## orthorhombic thallium mononitrate (TlNO3) [#59]
r2SCAN results
magnetic moment per atom: 0.00 μB/atom

## rhombohedral Br6 Lu1 Rb3 [#167]
PBE results
magnetic moment per atom: 0.00 μB/atom

## Mn3CrO6 [P1]
r²SCAN+U results
remark: the magnetic order is undecided
magnetic moment per atom: 1.50 μB/atom

## CsTiBr4 [Cmcm]
r²SCAN+rVV10 results
magnetic moment per atom: 0.00 μB/atom

## cubic Mn1 O6 Po1 Ra2 [#225]
r²SCAN+U results
magnetic moment per atom: 0.00 μB/atom

## CsFeS2 [Immm]
r²SCAN+rVV10 results
magnetic moment per atom: 0.00 μB/atom

## orthorhombic Ca3 N3 V1 [#63]
r2SCAN results
magnetic moment per atom: 0.00 μB/atom

## orthorhombic As1 Mn1 V1 [#38]
r2SCAN results
magnetic moment per atom: 0.07 μB/atom

## tetragonal PbVO3
r²SCAN+U results
magnetic moment per atom: 0.00 μB/atom

## tetragonal Bi2 I1 O4 Sm1 [#123]
PBE results
remark: 4f moments left out
magnetic moment per atom: 0.00 μB/atom

## hexagonal B1 Co1 O3 [#176]
r²SCAN+U results
magnetic moment per atom: 0.00 μB/atom

## orthorhombic tellurium(II) iodide (TeI2) [#62]
r²SCAN+rVV10 results
magnetic moment per atom: 0.00 μB/atom